{"formula": "transition state of the gas-phase protolysis Ir(CH2CHCHCH2)Cp + N2H4 → Ir(CH2CHCHCH2)(NH2NH) + CpH", "case": "singlet pathway", "xc": "ωB97X-D3(BJ)", "d(H–C) of the forming bond [Å]": 1.40, "BO_Mayer(H–C) of the forming bond": 0.54}
{"formula": "product complex of the gas-phase protolysis TaCp(CO)4 + PH3 → Ta(PH2)(CO)4 + CpH", "case": "S = 0", "xc": "ωB97X-D3(BJ)", "H–C distance (bond formed in the reaction) [Å]": 1.10, "hydrogen-carbon bond order from Mayer analysis for the bond that the reaction forms": 0.95}
{"formula": "the transition state of the gas-phase protolysis Si(CH3)3(NH2) + NH3 → Si(CH3)2(NH2)2 + CH4", "case": "singlet path", "xc": "ωB97X-D3(BJ)", "d(H–C) of the forming bond [Å]": 1.62, "BO_Mayer(H–C) of the forming bond": 0.35}
{"formula": "product complex of the gas-phase protolysis Rh(EtCp)(cod) + CH3OH → Rh(CH3O)(cod) + EtCpH", "case": "singlet; EtCpH: 1-ethylcyclopentadiene, cod: 1,5-cyclooctadiene", "xc": "ωB97X-D3(BJ)", "H–C distance (bond formed in the reaction) [Å]": 1.10, "hydrogen-carbon bond order from Mayer analysis for the bond that the reaction forms": 0.91}
{"formula": "product complex for the gas-phase protonolysis reaction Co(CH2CHCH2)(CO)3 + H2O2 → Co(OOH)(CO)3 + CH3CHCH2", "case": "S = 0", "xc": "ωB97X-D3(BJ)", "H–C distance (bond formed in the reaction) [Å]": 1.10, "hydrogen-carbon bond order from Mayer analysis for the bond that the reaction forms": 0.96}
{"formula": "In(CH3O)2(CH3) + CH3OH → In(CH3O)3 + CH4 TS (protolysis, gas phase)", "case": "singlet pathway", "xc": "ωB97X-D3(BJ)", "d(H–C) of the forming bond [Å]": 1.40, "BO_Mayer(H–C) of the forming bond": 0.49}
{"formula": "the transition state of the gas-phase protolysis Ti(CH3)Cl3 + CH3OH → Ti(CH3O)Cl3 + CH4", "case": "singlet path", "xc": "ωB97X-D3(BJ)", "d(H–C) of the forming bond [Å]": 1.39, "BO_Mayer(H–C) of the forming bond": 0.40}
{"formula": "prereaction complex for gas-phase formation of Ga(OH)3 and C2H6 from Ga(C2H5)(OH)2 and H2O by protonolysis", "case": "S = 0", "xc": "ωB97X-D3(BJ)", "H–C distance (bond formed in the reaction) [Å]": 3.77, "hydrogen-carbon bond order from Mayer analysis for the bond that the reaction forms": 0.00}
{"formula": "B(CH3)3 + CH3CH2OH → B(CH3)2(OCH2CH3) + CH4 TS (protolysis, gas phase)", "case": "singlet pathway", "xc": "ωB97X-D3(BJ)", "d(H–C) of the forming bond [Å]": 1.39, "BO_Mayer(H–C) of the forming bond": 0.41}
{"formula": "transition state of the gas-phase protolysis Sc(Me-amd)Cp2 + HCOOH → Sc(Me-amd)(HCOO)Cp + CpH", "case": "singlet path; Me-amd: N,N'-dimethylacetamidinate", "xc": "ωB97X-D3(BJ)", "d(H–C) of the forming bond [Å]": 1.41, "BO_Mayer(H–C) of the forming bond": 0.45}
{"formula": "transition state of the gas-phase protolysis Rh(CH2CHCHCH2)Cp + HBr → Rh(CH2CHCHCH2)Br + CpH", "case": "singlet pathway", "xc": "ωB97X-D3(BJ)", "d(H–C) of the forming bond [Å]": 1.21, "BO_Mayer(H–C) of the forming bond": 0.66}
{"formula": "transition state of the gas-phase protolysis Ru(MeCp)2 + HCOOH → Ru(HCOO)(MeCp) + MeCpH", "case": "singlet path; MeCpH: 1-methylcyclopentadiene", "xc": "ωB97X-D3(BJ)", "d(H–C) of the forming bond [Å]": 1.14, "BO_Mayer(H–C) of the forming bond": 0.80}